Q: What does rev-vdW-DF2 give for the band of the rock of CH3 bonded to C (mixed with the rock of CH2 bonded to two C; rock of CH2 bonded to C and Si; the 3rd highest in wavenumber of 3 such; one mode per cell) at the reacting site after the step Si-H* + Si(nPr)Cl3 → Si-Si(nPr)Cl2* + HCl on Si(100)-(2×1), with one H on each dimer atom (1.2 nm² cell) (remark: the product may have lower forms)?
A: The harmonic wavenumber is 781 cm-1.

Q: What does r2SCAN+rVV10 give for a free-standing (110) film of 10 cation layers cut from rock salt (Fm-3m) GaN (bare) (remark: not checked against measurements; it may have no barrier to the lower form; only metastable)?
A: The effective coordination number in cation layer 1 (counted from the surface, mean of both faces) is 3.9, the effective coordination number in cation layer 2 (counted from the surface, mean of both faces) is 5.6, the effective coordination number in cation layer 3 (counted from the surface, mean of both faces) is 5.9, the effective coordination number in cation layer 4 (counted from the surface, mean of both faces) is 6.0 and the effective coordination number in cation layer 5 (counted from the surface, mean of both faces) is 6.0.

Task: estimate the ωB97X-D3(BJ) result for gaseous Zn(SiH3)⁺ (singlet, cation of: (silyl)zinc).
Answer: Zn-Si distance 2.455 Å

Task: estimate the harmonic transition-state theory on optB88-vdW//rev-vdW-DF2 result for AlH(CH3)2Br* decomposition to AlH(CH3)Br* + CH3* on an Al-terminated γ-TiAl(110) slab (remark: the same calculation in rev-vdW-DF2 missed its lab check on barriers; further bonds break past the saddle).
Answer: log10 of the backward rate constant in s⁻¹ (300 °C, per site at unit coverages) 8.4

Task: estimate the LAK on r2SCAN geometries result for an O atom (bonded to 2 Ga and 1 Zn; 3.03 Å from the defect) at interstitial H (charge -1; as H on metal; nearest metals Zn at 1.7 Å, Zn at 1.7 Å, In at 2.6 Å, Ga at 3.3 Å and Zn at 3.3 Å) in a-InGaZnO4 (remark: such values missed their lab check; a learned potential made the glass; usually not the lowest form at this charge).
Answer: quadrupole coupling C_Q of ¹⁷O 4.23 MHz

Task: estimate the r2SCAN+rVV10 result for the monoclinic P21/c phase of Hf0.5Zr0.5O2 with 6.25 cat.% Sc, a compensating O-vacancy site fraction of 1.56% and an uncompensated one of 1.56% (0 GPa, Hf15Zr15Sc2O62 quasirandom supercell, single configuration).
Answer: mean Bader charge of Sc 2.09 e, mean Bader charge of Hf 2.64 e, mean Bader charge of Zr 2.68 e and mean Bader charge of O -1.35 e

Q: What does transition-state theory on r2SCAN+rVV10 give for one H2O molecule in amorphous SiOₓ with x = 1.5 (modelled as Si44O66) (at one cell's bottleneck, in a ring of 7 Si and 6 O atoms, centred 1.92 Å from the nearest atom of the undisturbed glass, closest contact H to O 1.60 Å) (remark: not checked against measurements; the glass is a bond-switching model; may hold only below about 10^2 Pa; uncertain by an order of magnitude or more; a real film may be far more permeable)?
A: The log10 of the permeability in mol/(m s Pa) (that cell's, dilute gas, 25 °C) is -21.1.

Task: estimate the transition-state theory on r2SCAN-D4//PBE0-D3(BJ) with Lindemann falloff result for the gas-phase reaction Ta(CH3O)5 → Ta(CH3O)3(HCHO) + CH3OH (remark: the same calculation in ωB97M-V missed its lab check on main-group rates; the saddle lies below the separated products).
Answer: log10 of the rate constant in s⁻¹ (300 °C, in 100 Pa of N2) -4.2

Task: estimate the r2SCAN meta-GGA result for an O atom (neighbours Ga at 1.95 Å (which has 4 O), Zn at 2.09 Å (4 O), In at 2.13 Å (5 O), In at 2.28 Å (6 O); 2.47 Å from the defect) at an O vacancy (charge +2; the missing O was bonded to 3 In; nearest metals In at 2.2 Å, In at 2.9 Å, In at 3.0 Å, Zn at 3.1 Å and Ga at 3.6 Å) in amorphous oxide with a metal composition of In:Ga:Zn = 2:1:2 (remark: not checked against measurements; a learned potential made the glass; without the cell's charged background, about 0.2 eV higher per unit of positive charge; with the core hole its sign may differ).
Answer: initial-state O 1s binding-energy shift (relative to its element's mean in the defect-free film) 0.59 eV and initial-state O 1s binding-energy shift (relative to the same atom without the defect) 0.50 eV

Q: What does ωB97M-V//r2SCAN+rVV10 give for GaCl3 adsorbed on the hydrogen-terminated Si0.5Ge0.5(100) surface with a (2×1) dimer reconstruction and a single H on each dimer atom (coverage 0.82 × 10¹⁴ cm⁻², molecular state) (remark: not checked against measurements; one random arrangement of the alloy; counts from the monomer, though the vapour can be largely dimers; at best metastable, as a reacted form is lower in r2SCAN+rVV10)?
A: The adsorption energy (negative if bound) is -0.77 eV.

Task: estimate the r2SCAN+rVV10 result for the reaction aniline → C6H6N* + H* (by C-H scission) on bare WC(0001), ending in W (A = 0.88 nm² per cell) (remark: this method missed its lab check on barriers).
Answer: activation barrier (from the adsorbed state) 1.21 eV and transition-state energy (relative to the separated reactants) -2.10 eV

Q: What does r2SCAN ΔSCF on r2SCAN+rVV10 geometries give for a surface N atom (bonded to 2 Al, and to Mo of the adsorbate; 0.1 Å above the adsorbate-free surface's top heavy atom) beside the adsorbed product of the step MoO2Cl2 → MoO2Cl* + Cl* on clean (10-10) surface of AlN (at a coverage of 1.08/nm²) (remark: its lab check passed, but had no case like this; the product may have lower forms)?
A: The core-level N 1s binding energy (from the vacuum level of the adsorbate-free surface, calibrated to one measured line) is 401.69 eV, the core-level N 1s binding-energy shift (relative to the substrate's own line) is 0.58 eV, the initial-state part of the N 1s shift (relative to the substrate's own line) is 0.85 eV and the final-state (screening) part of the N 1s shift (relative to the substrate's own line) is -0.27 eV.

Task: estimate the rev-vdW-DF2 result for AlClI3 adspecies on the Al termination of CuAl2(001) (theta phase) (remark: an adsorbate has partly split; some starts fell apart, so it may be short-lived).
Answer: net Bader charge on the adsorbate -1.64 e, work function change on adsorption (one adsorbate per 1.46 nm²) 0.80 eV and highest harmonic wavenumber of the adsorbate 355 cm-1

Task: estimate the r2SCAN molecular dynamics result for the recoil ejection of W from the surface of bare W(110) (kick along the outward normal to the W atom, which has 10 W-W bonds to the surface and is outermost, 0.85 nm² cell at 0 K, one trajectory after a recoil of 11.18 eV).
Answer: greatest force pulling the W back 3.94 eV/Å, rise of the W at the greatest force 1.61 Å, angle of its flight from the normal (as the W comes clear) 0 degrees, kinetic energy of its lateral motion (as the W comes clear) 0.00 eV, kinetic energy of the slab (as the W comes clear) 0.26 eV and largest displacement in the slab (as the W comes clear) 0.14 Å

Task: estimate the ωB97M-V//ωB97X-D3(BJ) result for Cl⁻ formation from gas-phase SiH2ClBr⁻ by neutral loss of SiH2Br (remark: not checked against measurements).
Answer: dissociation energy at 0 K 1.61 eV

Q: What does HSE06 hybrid DFT give for Se on N's site in beta-Si3N4 (space group P63/m) (on the 2c site with 3 Si neighbours at a mean 1.73 Å, with the pure elements as reservoirs) (remark: not checked against measurements)?
A: The formation energy with Fermi level in mid gap is 5.80 eV, the most stable charge with Fermi level in mid gap is 1 e, the formation energy with Fermi level at valence band top (charge +2) is 2.58 eV, the formation energy with Fermi level at valence band top (charge +1) is 2.91 eV and the formation energy with Fermi level at valence band top (charge -1) is 10.38 eV.

Q: What does a mean-field microkinetic model on optB88-vdW//rev-vdW-DF2 (worse than guessing on published processes) give for ABC-type thermal ALD of Ir on Ir(111) (A = Ir(EtCp)(CO)2, B = CH3CH2I, C = H2) (doses: 10 Pa for 2 s then 100 Pa for 10 s then 100 Pa for 10 s, with 5 s purges) (remark: this model missed its lab check; the precursor already loosens a ligand as it lands; the model has no sink for the precursor's carbon, so any that stays limits growth; unlimited, CVD-like growth from an endless supply of gas, with solid C favoured)?
A: The net Ir growth per cycle (300 °C) is 38 atoms/nm² and the net Ir growth per cycle (400 °C) is 300 atoms/nm².

Task: estimate the HSE06 on r2SCAN geometries result for an O atom (neighbours Ga at 1.85 Å (which has 2 O), Ga at 1.88 Å (5 O), Ga at 1.93 Å (5 O); 3.0 Å from the defect) at an O vacancy holding one H (charge 0; as H on metal; the missing O was bonded to 3 Ga; nearest metals Ga at 1.8 Å, Ga at 2.1 Å, Ga at 2.3 Å, Ga at 3.2 Å and Ga at 3.3 Å) in a-InGaO (In:Ga = 1:5) (remark: a learned potential made the glass; it may ionize in a larger cell; this form is never the stable one in HSE06).
Answer: net s spin on the atom (in its PAW sphere) 0.008 electrons and net p spin on the atom (in its PAW sphere) 0.048 electrons

Task: estimate the r2SCAN meta-GGA result for an O atom (bonded to 2 In and 1 Zn; 3.81 Å from the defect) at an O vacancy (charge +2; the missing O was bonded to 2 In and 2 Zn; nearest metals Zn at 2.1 Å, In at 2.4 Å, In at 2.5 Å, Zn at 2.5 Å and In at 3.2 Å) in amorphous In-Ga-Zn oxide (In:Ga:Zn = 3:1:2) (remark: such values missed their lab check; a learned potential made the glass; the sign means little, as η is near 1).
Answer: quadrupole coupling C_Q of ¹⁷O -3.41 MHz and field-gradient asymmetry η 0.96

Q: What does HSE06 on r2SCAN geometries give for the 24 In atoms in amorphous In-Ga oxide (In:Ga = 1:2) (defect-free, quenched sample 2) (remark: such values missed their lab check, which had only other elements; a learned potential made the glass)?
A: The mean size of the quadrupole coupling C_Q of ¹¹⁵In (over all) is 226 MHz, the mean size of the quadrupole coupling C_Q of ¹¹⁵In (over the 14 bonded to 5 O) is 247 MHz and the mean size of the quadrupole coupling C_Q of ¹¹⁵In (over the 10 bonded to 6 O) is 196 MHz.

Q: What does HSE06 hybrid DFT give for an oxygen–silicon divacancy (VO–VSi) in α-quartz SiO2 (space group P3_221, no. 154) (charge +1, spin 1/2, about C1 symmetry, nucleus: O with 2 Si at 1.59 to 1.64 Å, 3.52 Å from the atom with the most spin) (remark: this charge is never the stable one)?
A: The isotropic ¹⁷O hyperfine coupling a is -5.32 MHz, the axial ¹⁷O hyperfine coupling b (A∥ = a + 2b) is -6.60 MHz, the quadrupole coupling eQVzz/h of ¹⁷O is -5.26 MHz, the field-gradient asymmetry η is 0.35, the net spin on the atom (in its Voronoi cell) is 0.034 electrons and the net s spin on the atom (in its PAW sphere) is 0.001 electrons.

Q: What does r2SCAN+rVV10 give for ZrO2 in the tetragonal P42/nmc phase with 12.5% scandium and 12.5% tantalum substitution on the cation sublattice (0 GPa, Zr24Sc4Ta4O64 quasirandom supercell, single configuration)?
A: The effective coordination number of O is 3.1 and the mean bond length of O is 2.121 Å.

Task: estimate the optB88-vdW//r2SCAN+rVV10 result for the reaction [C5HF6O2]* + Mo(CO)6 → [C5HF6O2]Mo(CO)5* + CO at a full inhibitor layer of hexafluoroacetylacetone (enol) (bound by Hhfac → C5HO2F6* + ½ H2; 2.6 per nm²) on clean Mo(110) surface (A = 1.54 nm² per cell) (remark: not checked against measurements; a higher saddle may lie on the way; an unconfirmed saddle).
Answer: transition-state energy (relative to the separated reactants) 2.82 eV and activation barrier (from the adsorbed state) 3.37 eV

Q: What does DD-PBE0 give for a substitutional fluorine impurity (F_O) in amorphous In-Ga-Zn-O of composition In:Ga:Zn = 3:2:1 (threefold O site in the pristine host, with Ga at 1.82 Å, Zn at 1.88 Å and In at 2.14 Å) (remark: a learned potential made the glass; not checked against measurements; one site in one model)?
A: The transition level below conduction band (+1/-1) is -0.51 eV.

Task: estimate the ωB97M-V/SMD//B3LYP-D4 with 12 explicit outer waters result for the aqueous equilibrium [Ti(C2O4)(OH)2(H2O)2] ⇌ [Ti(C2O4)(OH)3(H2O)]⁻ + H⁺ (ligand, in any protonation state: oxalate) (remark: this method missed its lab check; the method's mean absolute error on like measurements is 1.6 log units).
Answer: pKa at 25 °C 2.9 and standard Gibbs energy of reaction at 25 °C 16.7 kJ/mol

Task: estimate the r2SCAN on r2SCAN+rVV10 geometries result for a C atom (in C10H10Co2O4; bonded to C and 2 Co, and to 3 Rh of the surface) of reacted dicobalt hexacarbonyl tert-butylacetylene (split into C10H10Co2O4 (on Rh) and 2 × CO (on Rh)) on clean Rh(111) surface (at a coverage of 1.01/nm²) (remark: other products may be lower).
Answer: Bader charge of C (ground state) -0.49 e, Bader charge of C (with the core hole, counting its charge) -1.12 e and adsorbate's gain of Bader electrons with the core hole (which overstates the charge transfer) 1.17

Q: What does DFT (PBEsol) give for the Cd solute atom at the (111) surface of Pd (space group Fm-3m, no. 225) (unreconstructed stepped (332) slab, type-B close-packed step edge with a triangular microfacet, terraces 12.7 Å across, terrace-adsorbed Cd in the fcc hollow position, 8.2 Å of step per adatom)?
A: The height above the unrelaxed terrace is 2.13 Å and the shortest Cd-Pd distance is 2.67 Å.

Q: What does r2SCAN+rVV10 give for the reaction Hf(NMe2)4 → Hf(NMe2)3* + NMe2* (Hf(NMe2)4 = tetrakis(dimethylamido)hafnium) at a full inhibitor layer of 3-hexyne (bound by hexyne → C6H9* + ½ H2; 3.0 per nm²), less one molecule per cell, on clean Pt(111) surface (A = 1.67 nm² per cell) (remark: not checked against measurements)?
A: The reaction energy (from the separated reactants to the adsorbed products) is 0.38 eV.

Q: What does ωB97M-V//r2SCAN+rVV10 give for the reaction O-H* + MoOF4 → O-MoOF3* + HF on amorphous MoO3 with 4.1 OH per nm² (a model of molybdenum's native oxide) (1.46 nm² cell) (remark: r2SCAN+rVV10 missed its lab check on barriers; a lower path may exist; from a constrained structure, not a true saddle; one patch of a glass that a learned potential made)?
A: The activation barrier (from the adsorbed state) is 0.79 eV and the transition-state energy (relative to the separated reactants) is -0.13 eV.

Task: estimate the HSE06+rVV10 on r2SCAN+rVV10 geometries result for one iridium atom on free-standing monolayer 1H-WS2 with oxygen in place of one sulfur of the upper face (remark: the same calculation in r2SCAN+rVV10 missed its lab check; a lower state that displaces an atom of the sheet isn't counted).
Answer: binding energy (at its deepest site, against the free atom, positive if bound) 2.67 eV and energy relative to an adatom on the pristine sheet (at its deepest site) 0.01 eV

Q: What does r2SCAN meta-GGA give for an O atom (neighbours Zn at 1.91 Å (which has 3 O), Zn at 2.00 Å (5 O), Zn at 2.01 Å (3 O), Zn at 2.14 Å (4 O); 2.72 Å from the defect) at an O vacancy holding two H (charge 0; as two H on metals; the missing O was bonded to 1 In, 1 Ga and 2 Zn; nearest metals Ga at 1.8 Å, Zn at 1.8 Å, Zn at 2.5 Å, In at 2.9 Å and Zn at 3.5 Å) in amorphous oxide with a metal composition of In:Ga:Zn = 1:3:6 (remark: such values missed their lab check; a learned potential made the glass; includes a lasting rearrangement of the glass)?
A: The quadrupole coupling C_Q of ¹⁷O is -2.96 MHz and the field-gradient asymmetry η is 0.37.

Task: estimate the LAK on r2SCAN geometries result for an O atom (bonded to 2 In and 1 Ga; 3.03 Å from the defect) at interstitial H (charge -1; as H on metal; nearest metals Zn at 1.7 Å, In at 2.0 Å, Ga at 2.5 Å, Zn at 3.0 Å and In at 3.1 Å) in amorphous oxide with a metal composition of In:Ga:Zn = 4:2:3 (remark: such values missed their lab check; a learned potential made the glass; usually not the lowest form at this charge; includes a lasting rearrangement of the glass).
Answer: quadrupole coupling C_Q of ¹⁷O 4.34 MHz